Relaxed structures from a DFT study of interstitial B at the 90° Shockley partial in C (Fd-3m)

They can include metastable forms and reference structures, such as a clean host or a free molecule. Learned potentials proposed many of the starting structures, and made any amorphous part.

The defect in the dipole's cell (BC576, charge +1), relaxed in r2SCAN:
577
Lattice="12.3639 -12.4029 0.0097 13.8274 12.4029 -0.0127 0 0 10.0687" pbc="T T T"
C 12.926 -10.568 0.017
C 14.338 -10.039 0.017
C 9.925 -8.507 0.009
C 14.278 -8.497 0.011
C 11.371 -7.985 0.01
C 15.7 -7.969 0.006
C 6.929 -6.453 0.008
C 11.344 -6.434 0.008
C 15.682 -6.447 0.004
C 12.799 -5.925 0.008
C 12.816 -4.381 0.007
C 14.279 -3.881 0.004
C 5.402 -3.848 0.003
C 9.898 -3.838 0.005
C 22.8 -2.381 0.001
C 9.96 -2.286 0.008
C 14.346 -2.337 0.004
C 19.998 -1.983 0.001
C 2.358 -1.815 0.016
C 11.476 -1.789 0.007
C 24.065 -0.272 -0.002
C 2.196 -0.248 0.035
C 11.63 -0.244 0.018
C 0.707 0.266 0.02
C 4.981 0.315 0.046
C 13.119 0.258 0.008
C 17.765 1.707 0.005
C 13.261 1.804 0.007
C 22.391 1.805 -0.002
C 4.835 1.889 0.005
C 9 1.929 0.015
C 19.34 2.223 0.013
C 14.756 2.307 0.006
C 23.825 2.347 -0.002
C 10.433 2.378 0.005
C 19.299 3.812 0.008
C 10.488 3.903 0.001
C 14.826 3.854 0.004
C 11.935 4.398 0.001
C 16.314 4.355 0.005
C 20.779 4.369 0.001
C 11.955 5.931 -0.001
C 16.325 5.916 0.002
C 9.078 6.435 -0.004
C 13.4 6.442 -0.001
C 17.794 6.439 0.002
C 9.07 7.944 -0.004
C 13.379 7.986 -0.002
C 17.769 8.007 -0.002
C 10.487 8.482 -0.005
C 14.819 8.506 -0.002
C 14.753 10.053 -0.001
C 11.839 10.559 -0.008
C 8.777 0.447 0.172
C 7.275 0.457 0.841
C 6.948 1.943 1.137
C 17.838 -6.448 1.249
C 7.664 -3.811 1.233
C 7.674 -2.232 1.203
C 9.263 -1.739 1.249
C 15.303 0.23 1.248
C 20.482 0.221 1.236
C 8.329 2.475 1.246
C 5.482 4.452 1.227
C 10.759 -10.575 1.273
C 12.182 -10.047 1.274
C 12.113 -8.501 1.271
C 16.425 -8.475 1.259
C 9.174 -7.994 1.27
C 13.546 -7.984 1.269
C 9.144 -6.432 1.265
C 13.523 -6.445 1.267
C 19.282 -5.963 1.256
C 6.186 -5.936 1.268
C 10.611 -5.915 1.268
C 14.964 -5.937 1.264
C 19.281 -4.466 1.26
C 10.621 -4.36 1.266
C 14.978 -4.409 1.264
C 6.172 -4.346 1.258
C 20.714 -3.969 1.267
C 12.102 -3.859 1.267
C 16.42 -3.926 1.261
C 20.693 -2.467 1.252
C 16.463 -2.405 1.261
C 3.129 -2.323 1.275
C 12.169 -2.314 1.268
C 17.885 -1.977 1.27
C 22.071 -1.879 1.264
C 4.589 -1.762 1.282
C 13.657 -1.813 1.264
C 13.798 -0.269 1.258
C 21.939 -0.305 1.264
C 4.437 -0.201 1.343
C 9.517 -0.189 1.311
C 2.893 0.291 1.305
C 10.974 0.283 1.283
C 24.742 0.258 1.26
C 20.16 1.741 1.274
C 11.105 1.833 1.267
C 15.462 1.772 1.255
C 2.715 1.853 1.269
C 12.57 2.329 1.264
C 17.007 2.255 1.255
C 21.616 2.32 1.265
C 4.102 2.4 1.258
C 17.05 3.821 1.258
C 12.64 3.872 1.26
C 21.543 3.868 1.261
C 8.348 3.96 1.253
C 18.548 4.325 1.265
C 9.786 4.428 1.257
C 14.108 4.377 1.259
C 9.798 5.941 1.257
C 14.128 5.924 1.258
C 18.543 5.919 1.261
C 11.233 6.448 1.256
C 15.589 6.438 1.258
C 11.216 7.979 1.254
C 15.566 7.993 1.257
C 12.642 8.5 1.254
C 17.021 8.525 1.257
C 12.581 10.044 1.252
C 13.997 10.571 1.255
C 13.854 12.142 1.258
C 18.116 -0.494 1.374
C 19.533 -0.476 2.056
C 7.372 -0.159 2.316
C 7.021 -1.698 2.45
C 6.208 2.467 2.433
C 12.931 -10.567 2.534
C 14.341 -10.036 2.535
C 9.926 -8.508 2.531
C 14.279 -8.497 2.528
C 11.372 -7.986 2.53
C 15.701 -7.974 2.523
C 6.925 -6.458 2.527
C 15.683 -6.45 2.522
C 11.344 -6.436 2.527
C 17.119 -5.951 2.515
C 8.398 -5.916 2.521
C 12.799 -5.926 2.526
C 12.816 -4.383 2.525
C 17.124 -4.445 2.52
C 8.397 -4.335 2.511
C 18.563 -3.986 2.526
C 14.277 -3.882 2.524
C 5.434 -3.819 2.522
C 9.892 -3.833 2.526
C 18.56 -2.508 2.521
C 22.806 -2.382 2.516
C 9.943 -2.276 2.53
C 14.341 -2.34 2.525
C 5.39 -2.221 2.514
C 19.939 -1.984 2.466
C 15.798 -1.853 2.521
C 2.35 -1.817 2.528
C 11.468 -1.786 2.532
C 15.922 -0.303 2.519
C 24.072 -0.273 2.521
C 2.191 -0.247 2.539
C 11.621 -0.243 2.545
C 17.368 0.152 2.52
C 22.588 0.238 2.515
C 0.714 0.266 2.526
C 13.117 0.259 2.531
C 17.676 1.702 2.518
C 13.26 1.804 2.521
C 22.389 1.802 2.523
C 4.811 1.939 2.524
C 8.969 1.879 2.514
C 19.326 2.182 2.537
C 14.755 2.307 2.516
C 23.827 2.345 2.523
C 10.419 2.355 2.521
C 19.291 3.797 2.531
C 10.48 3.894 2.516
C 14.826 3.855 2.515
C 6.204 3.963 2.469
C 11.932 4.392 2.516
C 16.315 4.356 2.515
C 20.776 4.359 2.521
C 7.634 4.453 2.503
C 11.952 5.928 2.514
C 16.327 5.92 2.514
C 7.637 5.953 2.511
C 9.077 6.445 2.516
C 13.399 6.44 2.514
C 17.801 6.444 2.515
C 9.068 7.958 2.517
C 13.378 7.984 2.512
C 17.78 8.024 2.513
C 10.489 8.485 2.511
C 14.817 8.504 2.513
C 14.75 10.051 2.513
C 11.844 10.559 2.51
C 8.824 0.318 2.552
C 5.031 0.443 2.697
C 19.396 -0.169 3.401
C 6.522 0.452 3.375
C 6.852 1.931 3.668
C 5.486 4.45 3.748
C 10.761 -10.579 3.794
C 12.184 -10.048 3.794
C 12.114 -8.502 3.79
C 16.425 -8.468 3.786
C 9.17 -8.001 3.79
C 13.548 -7.983 3.788
C 9.14 -6.437 3.783
C 13.524 -6.443 3.785
C 17.843 -6.445 3.77
C 19.285 -5.954 3.78
C 6.182 -5.938 3.783
C 10.609 -5.919 3.784
C 14.967 -5.933 3.782
C 19.285 -4.45 3.786
C 10.62 -4.363 3.783
C 14.982 -4.402 3.783
C 6.17 -4.35 3.778
C 12.101 -3.861 3.784
C 16.429 -3.914 3.781
C 20.708 -3.932 3.782
C 7.658 -3.813 3.769
C 16.476 -2.386 3.785
C 20.693 -2.397 3.79
C 3.119 -2.332 3.78
C 12.169 -2.316 3.786
C 7.666 -2.229 3.751
C 17.918 -1.948 3.786
C 22.081 -1.876 3.767
C 4.557 -1.764 3.778
C 13.653 -1.812 3.783
C 9.224 -1.739 3.809
C 18.022 -0.402 3.772
C 13.788 -0.265 3.787
C 21.952 -0.313 3.764
C 4.289 -0.194 3.84
C 15.264 0.235 3.78
C 2.844 0.285 3.808
C 10.924 0.29 3.817
C 24.761 0.253 3.775
C 11.095 1.833 3.785
C 15.441 1.781 3.777
C 2.711 1.857 3.787
C 12.568 2.328 3.779
C 16.971 2.276 3.772
C 21.615 2.302 3.797
C 4.103 2.416 3.785
C 8.294 2.394 3.755
C 17.035 3.832 3.773
C 8.332 3.923 3.761
C 12.639 3.872 3.776
C 21.533 3.859 3.784
C 18.535 4.334 3.78
C 9.777 4.411 3.771
C 14.107 4.377 3.774
C 9.792 5.933 3.771
C 14.127 5.923 3.773
C 18.537 5.921 3.773
C 11.233 6.439 3.77
C 15.588 6.436 3.773
C 11.218 7.969 3.767
C 15.564 7.99 3.771
C 12.645 8.495 3.769
C 17.016 8.521 3.771
C 12.587 10.038 3.768
C 14.004 10.569 3.772
C 13.87 12.14 3.773
C 9.37 -0.193 3.857
C 20.131 1.758 3.868
C 20.516 0.188 4.144
C 6.429 -0.179 4.83
C 9.918 -8.518 5.049
C 14.281 -8.494 5.047
C 11.368 -7.989 5.048
C 15.703 -7.965 5.042
C 6.922 -6.459 5.045
C 11.341 -6.438 5.044
C 15.688 -6.44 5.04
C 8.396 -5.923 5.038
C 12.798 -5.926 5.043
C 17.128 -5.936 5.032
C 12.815 -4.381 5.043
C 17.142 -4.417 5.038
C 8.4 -4.346 5.027
C 14.278 -3.878 5.041
C 18.59 -3.934 5.046
C 5.401 -3.848 5.036
C 9.896 -3.841 5.04
C 22.817 -2.415 5.028
C 5.342 -2.293 5.027
C 9.958 -2.287 5.043
C 14.342 -2.335 5.042
C 11.473 -1.789 5.042
C 15.806 -1.841 5.04
C 6.796 -1.724 4.962
C 15.941 -0.291 5.032
C 24.093 -0.285 5.025
C 17.438 0.192 5.026
C 22.643 0.192 5.008
C 13.108 0.26 5.043
C 17.667 1.74 5.024
C 13.255 1.806 5.04
C 4.836 1.889 5.04
C 9.001 1.929 5.049
C 14.746 2.312 5.037
C 23.821 2.335 5.045
C 6.21 2.447 4.965
C 10.434 2.378 5.038
C 19.266 3.82 5.045
C 10.489 3.904 5.033
C 14.82 3.857 5.035
C 6.2 3.952 4.997
C 7.634 4.441 5.017
C 11.936 4.397 5.033
C 16.307 4.359 5.035
C 20.76 4.355 5.039
C 7.638 5.944 5.022
C 11.955 5.93 5.031
C 16.322 5.918 5.033
C 9.076 6.443 5.027
C 13.401 6.441 5.032
C 17.791 6.439 5.033
C 9.068 7.959 5.032
C 13.381 7.983 5.03
C 17.768 8.007 5.029
C 10.495 8.47 5.021
C 14.82 8.504 5.031
C 14.755 10.051 5.033
C 11.851 10.546 5.023
C 12.932 -10.567 5.054
C 14.341 -10.038 5.053
C 18.625 -2.404 5.061
C 20.07 -1.924 5.127
C 2.359 -1.816 5.051
C 2.2 -0.248 5.071
C 11.626 -0.243 5.053
C 0.716 0.265 5.057
C 4.982 0.315 5.081
C 22.382 1.768 5.05
C 19.247 2.239 5.068
C 8.778 0.447 5.207
C 20.431 -0.441 5.512
C 7.276 0.457 5.875
C 7.673 -2.232 6.237
C 21.906 -0.446 6.163
C 6.949 1.942 6.171
C 10.759 -10.583 6.308
C 12.182 -10.05 6.309
C 12.113 -8.503 6.305
C 16.427 -8.474 6.293
C 9.154 -8.021 6.304
C 13.547 -7.983 6.304
C 9.131 -6.445 6.299
C 13.525 -6.442 6.301
C 17.841 -6.446 6.283
C 19.284 -5.964 6.289
C 6.181 -5.935 6.302
C 10.604 -5.923 6.302
C 14.968 -5.93 6.298
C 19.288 -4.467 6.297
C 10.617 -4.364 6.301
C 14.985 -4.397 6.297
C 6.17 -4.345 6.292
C 20.718 -3.976 6.322
C 12.099 -3.861 6.302
C 16.435 -3.903 6.294
C 7.662 -3.811 6.267
C 16.488 -2.367 6.294
C 3.128 -2.323 6.309
C 12.166 -2.314 6.304
C 17.933 -1.891 6.297
C 22.116 -1.947 6.295
C 4.589 -1.763 6.317
C 13.652 -1.811 6.301
C 9.263 -1.739 6.284
C 13.784 -0.264 6.302
C 18.054 -0.329 6.27
C 9.517 -0.189 6.346
C 15.267 0.239 6.294
C 24.745 0.248 6.291
C 2.894 0.29 6.341
C 10.974 0.284 6.32
C 11.105 1.833 6.303
C 15.442 1.784 6.297
C 2.716 1.853 6.304
C 21.547 2.224 6.303
C 12.571 2.33 6.301
C 16.97 2.282 6.3
C 4.103 2.4 6.293
C 8.33 2.474 6.279
C 17.032 3.837 6.297
C 21.499 3.824 6.294
C 12.64 3.873 6.296
C 8.349 3.958 6.286
C 18.529 4.347 6.303
C 9.787 4.427 6.288
C 14.108 4.378 6.296
C 5.483 4.453 6.261
C 9.8 5.939 6.288
C 14.127 5.924 6.293
C 18.534 5.926 6.294
C 11.236 6.443 6.289
C 15.588 6.437 6.293
C 11.22 7.97 6.288
C 15.565 7.992 6.292
C 12.646 8.494 6.288
C 17.02 8.525 6.291
C 12.586 10.035 6.286
C 14 10.567 6.29
C 13.857 12.138 6.294
C 20.718 -2.486 6.351
C 4.437 -0.201 6.378
C 19.891 1.704 6.356
C 19.504 0.157 6.468
C 7.372 -0.159 7.35
C 17.12 -5.949 7.546
C 17.129 -4.44 7.549
C 8.396 -4.336 7.544
C 18.567 -3.978 7.545
C 18.582 -2.495 7.549
C 5.389 -2.221 7.549
C 7.021 -1.698 7.484
C 15.937 -0.291 7.549
C 24.043 -0.289 7.527
C 17.394 0.181 7.525
C 22.521 0.203 7.498
C 22.356 1.771 7.536
C 8.969 1.878 7.549
C 23.81 2.329 7.544
C 6.208 2.466 7.467
C 6.204 3.96 7.502
C 7.634 4.449 7.536
C 7.639 5.946 7.543
C 9.082 6.431 7.55
C 13.379 7.982 7.549
C 17.779 8.025 7.549
C 14.817 8.503 7.549
C 14.75 10.05 7.549
C 11.846 10.549 7.544
C 12.93 -10.568 7.568
C 14.34 -10.037 7.569
C 9.914 -8.52 7.56
C 14.279 -8.497 7.562
C 11.366 -7.992 7.561
C 15.702 -7.974 7.556
C 6.922 -6.458 7.558
C 11.341 -6.439 7.559
C 15.684 -6.449 7.554
C 8.395 -5.918 7.553
C 12.798 -5.927 7.558
C 12.816 -4.382 7.558
C 14.278 -3.879 7.556
C 5.433 -3.818 7.557
C 9.891 -3.834 7.559
C 22.82 -2.404 7.559
C 9.942 -2.276 7.565
C 14.344 -2.336 7.555
C 19.967 -1.963 7.619
C 2.35 -1.818 7.564
C 11.468 -1.785 7.568
C 15.805 -1.842 7.551
C 2.189 -0.248 7.576
C 11.622 -0.242 7.585
C 0.71 0.264 7.562
C 8.824 0.318 7.587
C 13.119 0.26 7.574
C 17.662 1.736 7.576
C 13.261 1.805 7.564
C 4.811 1.938 7.559
C 14.756 2.309 7.562
C 19.254 2.256 7.595
C 10.419 2.355 7.557
C 19.266 3.825 7.573
C 10.481 3.893 7.551
C 14.825 3.856 7.558
C 11.932 4.391 7.553
C 16.311 4.359 7.559
C 20.762 4.358 7.554
C 11.953 5.928 7.551
C 16.325 5.922 7.554
C 13.399 6.439 7.551
C 17.799 6.448 7.553
C 9.076 7.933 7.557
C 10.496 8.469 7.552
C 5.031 0.442 7.732
C 19.638 -0.469 7.842
C 6.522 0.451 8.41
C 18.154 -0.478 8.634
C 6.851 1.93 8.703
C 10.75 -10.581 8.818
C 12.178 -10.051 8.822
C 12.111 -8.504 8.82
C 16.423 -8.471 8.82
C 9.169 -7.997 8.817
C 13.545 -7.985 8.82
C 17.84 -6.45 8.801
C 9.142 -6.435 8.813
C 13.523 -6.445 8.817
C 19.281 -5.962 8.809
C 6.183 -5.935 8.818
C 10.609 -5.917 8.816
C 14.965 -5.936 8.814
C 19.282 -4.465 8.811
C 10.621 -4.362 8.816
C 14.981 -4.406 8.813
C 6.171 -4.348 8.812
C 20.717 -3.974 8.817
C 12.103 -3.86 8.817
C 16.424 -3.919 8.807
C 7.659 -3.812 8.803
C 20.692 -2.476 8.825
C 16.474 -2.394 8.804
C 3.118 -2.332 8.816
C 12.172 -2.315 8.819
C 7.666 -2.228 8.785
C 17.905 -1.958 8.784
C 22.069 -1.886 8.805
C 4.557 -1.764 8.813
C 13.66 -1.812 8.817
C 9.224 -1.739 8.843
C 13.808 -0.267 8.828
C 21.929 -0.309 8.783
C 15.309 0.233 8.823
C 20.468 0.227 8.79
C 2.842 0.284 8.842
C 24.726 0.254 8.801
C 11.096 1.833 8.822
C 15.46 1.777 8.827
C 20.141 1.752 8.817
C 2.71 1.855 8.821
C 12.569 2.328 8.818
C 16.991 2.266 8.829
C 21.601 2.314 8.806
C 4.102 2.414 8.819
C 8.294 2.393 8.79
C 17.043 3.83 8.823
C 8.331 3.921 8.796
C 12.64 3.872 8.814
C 21.538 3.865 8.807
C 18.538 4.346 8.824
C 5.484 4.447 8.781
C 9.778 4.407 8.807
C 14.108 4.377 8.814
C 9.794 5.926 8.808
C 14.127 5.923 8.811
C 18.537 5.926 8.815
C 11.233 6.439 8.81
C 15.588 6.436 8.811
C 11.218 7.97 8.809
C 15.564 7.99 8.808
C 12.644 8.497 8.808
C 17.016 8.521 8.807
C 12.584 10.042 8.806
C 14 10.57 8.808
C 13.855 12.139 8.804
C 4.288 -0.194 8.875
C 9.37 -0.193 8.892
C 10.925 0.29 8.854
C 6.429 -0.179 9.864
C 6.796 -1.724 9.996
B 20.132 -0.456 10.04
C 6.209 2.447 9.999
C 6.199 3.951 10.031
C 8.402 -5.917 10.07
C 17.12 -5.947 10.063
C 17.127 -4.438 10.066
C 8.403 -4.343 10.061
C 18.567 -3.963 10.067
C 18.579 -2.463 10.065
C 5.342 -2.293 10.062
C 15.818 -1.855 10.067
C 16.019 -0.318 10.065
C 17.658 0.155 10.054
C 22.6 0.235 10.057
C 7.632 4.441 10.052
C 7.637 5.942 10.056
